DFT results

## Al1 In2 Se3 [No. 1]
HSE06+D3 results
cell length a: 6.793 Å
b-axis lattice constant: 6.794 Å
unit cell dimension c: 8.825 Å
volumetric mass density: 4.807 g/cc
nearest-neighbor distance averaged over all atoms: 2.492 Å
average spacing between adjacent layers: 8.531 Å

## Cu2HgSnSe2Te2 [C2]
r2SCAN-L results
remark: doubtful: it includes the strain energy of another functional's geometry
ΔHf: -0.2 eV per atom

## InSbSe2 [R-3m], P substituting for Se, 1 in 14
r2SCAN+D4+SOC results
remark: doubtful: it includes the strain energy of another functional's geometry
energy of substitution: 0.7 eV

## La1 Rh1 Sr2 [No. 8], V_Rh^0 center, vs. pure elements, 36 atoms/cell
r2SCAN results
formation energy: 1.0 eV

## N6 Nb1 Ti2 Zr3 [No. 156]
LDA results
remark: doubtful: it includes the strain energy of another functional's geometry
ΔHf: -2.0 eV per atom

## 1T-VS2 [P-3m1], Al substituting for V, 1 in 9
r2SCAN+D3(BJ) results
density of electronic states g(E) within roughly 0.4 eV on either side of the Fermi level: 0.451 states/eV per atom
spin polarization near the Fermi level: 67.99 %
net μ_spin per cell: 7.173 Bohr magnetons
largest on-site spin moment: 1.127 Bohr magnetons

## C1 Hf1 N1 Nb1 [No. 156], V_Hf^0 center (next to 6 N), supercell of 32 atoms
HSEsol results
density of electronic states g(E) within roughly 0.4 eV on either side of the Fermi level: 0.271 states/eV per atom

## Au2 Ba1 Mg2 [No. 139]
HSE06 results
density of electronic states g(E) within roughly 0.4 eV on either side of the Fermi level: 0.436 states/eV per atom